Formula & Symmetry & Functional & Result \\
\hline
RhPtCuGa & F-43m & DFT (r2SCAN) & rhodium 4d occupation number per atom 8.5; centre of gravity of the occupied Rh 4d states with respect to the Fermi energy -2.29 eV; platinum 5d occupation number per atom 9.1; centre of gravity of the occupied Pt 5d states with respect to the Fermi energy -3.60 eV; copper 3d occupation number per atom 9.7; centre of gravity of the occupied Cu 3d states with respect to the Fermi energy -2.41 eV \\
Ba3Ag5 & Cmcm & DFT (r2SCAN) & barium 5p occupation number per atom 6.0; centre of gravity of the occupied Ba 5p states with respect to the Fermi energy -14.29 eV; silver 4d occupation number per atom 9.9; centre of gravity of the occupied Ag 4d states with respect to the Fermi energy -4.90 eV \\